First-principles data

Q: What does AMSET without the carriers' screening of phonons (r2SCAN's bands fitted to HSE06's, with spin-orbit coupling) give for tetragonal CaGeN2 [I-42d, tetragonal]?
A: The Fröhlich scattering fraction for electrons in the impurity-free crystal at room temperature is 63 %, the thermoelectric power factor (PF) anisotropy ratio, best/worst axis, with electron doping optimised for the best axis (AMSET, T = 300 K) is 1.1, the AMSET power factor at room temperature and optimal electron doping along the most favourable axis is 1.8 μW/(cm K²), the AMSET n-type conductivity at room temperature for n = 10¹⁹ cm⁻³ is 103 S/cm and the electron mobility at n = 10¹⁹ cm⁻³ and 300 K (AMSET) is 64 cm²/(V s).

Task: estimate the AMSET without the carriers' screening of phonons (r2SCAN's bands fitted to HSE06's, with spin-orbit coupling) result for orthorhombic SrGeSe2 [Pmc2_1, orthorhombic].
Answer: Fröhlich scattering fraction for electrons in the impurity-free crystal at room temperature 97 %, thermoelectric power factor (PF) anisotropy ratio, best/worst axis, with electron doping optimised for the best axis (AMSET, T = 300 K) 2.7, AMSET power factor at room temperature and optimal electron doping along the most favourable axis 4.7 μW/(cm K²), AMSET n-type conductivity at room temperature for n = 10¹⁹ cm⁻³ 85 S/cm and electron mobility at n = 10¹⁹ cm⁻³ and 300 K (AMSET) 53 cm²/(V s)

Task: estimate the AMSET without the carriers' screening of phonons (r2SCAN's bands fitted to HSE06's, with spin-orbit coupling) result for Ta2S9 [P-1].
Answer: Fröhlich scattering fraction for electrons in the impurity-free crystal at room temperature 80 %, thermoelectric power factor (PF) anisotropy ratio, best/worst axis, with electron doping optimised for the best axis (AMSET, T = 300 K) 2.5, AMSET power factor at room temperature and optimal electron doping along the most favourable axis 9.3 μW/(cm K²), AMSET n-type conductivity at room temperature for n = 10¹⁹ cm⁻³ 11 S/cm and electron mobility at n = 10¹⁹ cm⁻³ and 300 K (AMSET) 7 cm²/(V s)

Q: What does AMSET without the carriers' screening of phonons (r2SCAN's bands fitted to HSE06's, with spin-orbit coupling) give for trigonal Bi2In4S9 [P-3c1, trigonal]?
A: The Fröhlich scattering fraction for electrons in the impurity-free crystal at room temperature is 99 %, the thermoelectric power factor (PF) anisotropy ratio, best/worst axis, with electron doping optimised for the best axis (AMSET, T = 300 K) is 1.0, the AMSET power factor at room temperature and optimal electron doping along the most favourable axis is 3.4 μW/(cm K²), the AMSET n-type conductivity at room temperature for n = 10¹⁹ cm⁻³ is 101 S/cm and the electron mobility at n = 10¹⁹ cm⁻³ and 300 K (AMSET) is 63 cm²/(V s).

Q: What does AMSET without the carriers' screening of phonons (r2SCAN's bands fitted to HSE06's, with spin-orbit coupling) give for monoclinic LaGaSe2 [Pm, monoclinic]?
A: The Fröhlich scattering fraction for electrons in the impurity-free crystal at room temperature is 97 %, the thermoelectric power factor (PF) anisotropy ratio, best/worst axis, with electron doping optimised for the best axis (AMSET, T = 300 K) is 5.6, the AMSET power factor at room temperature and optimal electron doping along the most favourable axis is 11.7 μW/(cm K²), the AMSET n-type conductivity at room temperature for n = 10¹⁹ cm⁻³ is 82 S/cm and the electron mobility at n = 10¹⁹ cm⁻³ and 300 K (AMSET) is 51 cm²/(V s).